DFT results

1. Hg6MgTe7 [R3m], +1.6% strain along the [0001] axis, no transverse cell relaxation: r²SCAN avg. NN distance r_NN 2.851 Å, shortest bond length from Te to its first coordination sphere 2.822 Å, first-shell Te bond distance (max.) 2.882 Å
2. AgScSe2 [C2/m], constrained to the ScAgS2 lattice: r²SCAN avg. NN distance r_NN 2.533 Å, average distance from the Se site to its 5 nearest neighbors 2.675 Å
3. BN [F-43m], +1.5% [110]/[001] shear strain: r²SCAN avg. NN distance r_NN 1.554 Å, shortest bond length from N to its first coordination sphere 1.554 Å, first-shell N bond distance (max.) 1.575 Å
4. HfRb2Br4I2 [C2/m], constrained to the Rb2TiBr4I2 lattice: GGA-PBEsol avg. NN distance r_NN 2.856 Å, average distance from the Hf site to its 6 nearest neighbors 2.668 Å
5. α′-Ga2S3 [Cc], -1.5% axial strain in the [010] direction: HSE (remark: doubtful: two programs disagree under PBEsol) avg. NN distance r_NN 2.248 Å, shortest bond length from Ga to its first coordination sphere 2.201 Å, first-shell Ga bond distance (max.) 2.334 Å
6. AlRhNi2 [P4/mmm], constrained to the Pt2RhAl lattice: r²SCAN avg. NN distance r_NN 2.709 Å, average distance from the Ni site to its 12 nearest neighbors 2.728 Å
7. PtIr [R-3m], constrained to the IrRh lattice: r²SCAN avg. NN distance r_NN 2.700 Å, average distance from the Pt site to its 12 nearest neighbors 2.702 Å
8. SnAlLi [F-43m], constrained to the LiAlGe lattice: GGA-PBEsol avg. NN distance r_NN 2.579 Å, average distance from the Sn site to its 8 nearest neighbors 2.579 Å
9. In2Pd [R-3m], constrained to the AgIn2 lattice: GGA-PBEsol avg. NN distance r_NN 2.823 Å, average distance from the Pd site to its 12 nearest neighbors 3.047 Å
10. ordered In0.25Al0.75P [P3m1], +6.75% [0001]/[1-100] shear strain: r²SCAN avg. NN distance r_NN 2.390 Å, shortest bond length from In to its first coordination sphere 2.479 Å, first-shell In bond distance (max.) 2.559 Å
11. CuNi2Ta [I4/mmm], constrained to the HfNi2Cu lattice: r²SCAN avg. NN distance r_NN 2.626 Å, average distance from the Ta site to its 12 nearest neighbors 2.642 Å
12. Mo2TaVC4 [R-3m], on the lattice of Ti2TaVC4: r²SCAN avg. NN distance r_NN 2.149 Å, average distance from the Mo site to its 6 nearest neighbors 2.178 Å
13. Si3C [R3m], P = 2.5 GPa: r²SCAN avg. NN distance r_NN 2.012 Å, shortest bond length from Si to its first coordination sphere 1.903 Å, first-shell Si bond distance (max.) 2.325 Å
14. CH4 [I-43m]: HSE06+D3 avg. NN distance r_NN 1.089 Å, shortest bond length from C to its first coordination sphere 1.089 Å, first-shell C bond distance (max.) 1.089 Å
15. Ta5HfN6 [P-6m2], constrained to the HfZr5N6 lattice: r²SCAN avg. NN distance r_NN 2.279 Å, average distance from the Ta site to its 6 nearest neighbors 2.284 Å
16. SnGaAuS4 [I-4], constrained to the AgGaSnS4 lattice: r²SCAN avg. NN distance r_NN 2.345 Å, average distance from the Au site to its 4 nearest neighbors 2.522 Å
17. Au2Sr2GeSi [P4mm], constrained to the Sr2Rh2GeSi lattice: r²SCAN avg. NN distance r_NN 2.754 Å, average distance from the Au site to its 4 nearest neighbors 2.600 Å
18. Ga5PAs3Sb [R3m], +2.25% strain along the [11-20] axis, no transverse cell relaxation: GGA-PBEsol avg. NN distance r_NN 2.451 Å, shortest bond length from As to its first coordination sphere 2.443 Å, first-shell As bond distance (max.) 2.494 Å
19. AlAg4 [Immm], constrained to the Mg4Al lattice: GGA-PBEsol avg. NN distance r_NN 3.070 Å, average distance from the Ag site to its 12 nearest neighbors 3.106 Å
20. Cd2Ba2P2O [I4/mmm], constrained to the Ba2Sr2P2O lattice: r²SCAN avg. NN distance r_NN 2.672 Å, average distance from the Cd site to its 2 nearest neighbors 2.438 Å
21. TlCsO2 [R-3m], (0001) plane strained biaxially by -2.25%, remaining dimensions unchanged: r²SCAN avg. NN distance r_NN 2.481 Å, shortest bond length from Tl to its first coordination sphere 2.320 Å, first-shell Tl bond distance (max.) 2.320 Å
22. GaKGeS4 [I-4], constrained to the KGaSnS4 lattice: r²SCAN avg. NN distance r_NN 2.395 Å, average distance from the Ge site to its 4 nearest neighbors 2.248 Å
23. A15 Cr3Si, (001) plane strained biaxially by -3.6%, remaining dimensions unchanged: r²SCAN avg. NN distance r_NN 2.242 Å, shortest bond length from Si to its first coordination sphere 2.415 Å, first-shell Si bond distance (max.) 2.486 Å
24. In2Zn2NiPdTi2 [P-4m2], constrained to the Zr2PdNiZn2In2 lattice: r²SCAN avg. NN distance r_NN 2.791 Å, average distance from the Ti site to its 14 nearest neighbors 2.998 Å
25. stannite ZnCu2GeS4, constrained to the Cu2ZnSnS4 lattice: r²SCAN avg. NN distance r_NN 2.320 Å, average distance from the Ge site to its 4 nearest neighbors 2.295 Å
26. ordered SnS0.5Te1.5 [P-3m1], constrained to the Mo2STe3 lattice: r2SCAN+rVV10 avg. NN distance r_NN 2.870 Å, average distance from the Sn site to its 6 nearest neighbors 2.923 Å
27. MgCu3B [Pm-3m], on the lattice of MgNi3B: r²SCAN avg. NN distance r_NN 2.071 Å, average distance from the Cu site to its 2 nearest neighbors 1.913 Å
28. Ru2Nb [I4/mmm], constrained to the MoRu2 lattice: r²SCAN avg. NN distance r_NN 2.599 Å, average distance from the Nb site to its 12 nearest neighbors 2.788 Å
29. TeSe3O12 [P2], +3% shear strain between [001] and [010]: r²SCAN avg. NN distance r_NN 1.803 Å, shortest bond length from Se to its first coordination sphere 1.766 Å, first-shell Se bond distance (max.) 1.887 Å
30. t-HfO2, +1.8% [001]/[110] shear strain: HSE avg. NN distance r_NN 2.061 Å, shortest bond length from O to its first coordination sphere 2.061 Å, first-shell O bond distance (max.) 2.066 Å
31. Na2CsP [R-3m], constrained to the CsNa2As lattice: HSE avg. NN distance r_NN 3.122 Å, average distance from the P site to its 6 nearest neighbors 2.962 Å
32. Sn4Co [Ccce], constrained to the AuSn4 lattice: GGA-PBEsol avg. NN distance r_NN 2.752 Å, average distance from the Co site to its 8 nearest neighbors 2.763 Å